DFT results

1. Hg3NBr3 (Pm), in the unit cell of Hg3NI3: hybrid DFT (HSE06) (remark: without LO-TO splitting) top zone-centre optical mode 589 cm^-1
2. BiO2 (C2/c), -0.8% axial strain in the [100] direction: hybrid DFT (HSE06) (remark: doubtful: this method may have relaxed the cell to another structure than the given one; without LO-TO splitting) top zone-centre optical mode 700 cm^-1
3. BaInSi2Ge (Imm2): DFT-PBEsol (remark: without LO-TO splitting) top zone-centre optical mode 282 cm^-1
4. SnSb4Se7 (P-3m1): r2SCAN+rVV10 (remark: without LO-TO splitting) top zone-centre optical mode 206 cm^-1
5. MgMoN2 (P63/mmc), +2.4% biaxial strain parallel to (11-20): PET-OMat-S (machine-learned potential) (remark: without LO-TO splitting) top zone-centre optical mode 715 cm^-1
6. Rb2FeBr4 (I4/mmm): DFT-PBEsol (remark: not the ground state; without LO-TO splitting) top zone-centre optical mode 166 cm^-1
7. beta-Co2As2O7 (C2/m), at 5 GPa: SevenNet-0 (machine-learned potential) (remark: without LO-TO splitting) top zone-centre optical mode 854 cm^-1
8. Mo2RuIr5Al4 (I4/mmm), uniaxial ε_[100] = +1.6%, ε⊥ = 0: DFT (r2SCAN) (remark: without LO-TO splitting) top zone-centre optical mode 393 cm^-1
9. CsAgSiF6 (P312): DFT (r2SCAN) (remark: without LO-TO splitting) top zone-centre optical mode 707 cm^-1
10. Fr2Ga2P2O (C2/m): DFT-PBEsol (remark: without LO-TO splitting) top zone-centre optical mode 621 cm^-1
11. CsKLiSb (R3m): DFT-PBEsol (remark: without LO-TO splitting) top zone-centre optical mode 255 cm^-1
12. Sc6Sn2O (Fm-3m): DFT-PBEsol (remark: without LO-TO splitting) top zone-centre optical mode 411 cm^-1